[HSE12] Ga2Mg (space group I4/mmm, no. 139), substitutional Al on the Mg site, substitution level 1/9 (remark: doubtful): density of states N(E) averaged over approximately E_F ± 0.4 eV = 0.334 states/eV per atom
[DFT (PBEsol)] BiInAg(001) (space group Immm, no. 71), 5.9 Å thick: density of states N(E) averaged over approximately E_F ± 0.2 eV = 0.753 states/eV per atom
[r2SCAN meta-GGA] ZnBa2NAs(010) (space group P2_1/m, no. 11), 8.3 Å thick: conduction band minimum below the vacuum level = 1.88 eV
[r2SCAN meta-GGA] W3NbSe5Te3 (space group P3m1, no. 156), neutral Se monovacancy (site 1 of 5), periodic cell with 36 atoms: density of states N(E) averaged over approximately E_F ± 0.4 eV = 0.269 states/eV per atom
[HSE06 hybrid DFT] Cu2CaGeSe4(100) (space group I-42m, no. 121), 9.1 Å thick: calculated minimum direct band gap = 1.860 eV
[r2SCAN meta-GGA] Sn2Ir, (311) film, thickness ~8 Å, Pb replacing the outermost Sn atoms: density of states N(E) averaged over approximately E_F ± 0.2 eV = 0.597 states/eV per atom
[DFT (PBEsol)] RhIrLaAs2(100) (space group P4/nmm, no. 129), 8.6 Å thick: vacuum work function = 4.05 eV
[MACE-MPA-0 (machine-learned potential)] Pb2NaRbAs2(11-20) (space group P3m1, no. 156), 6.4 Å thick: surface energy γ = 0.29 J/m2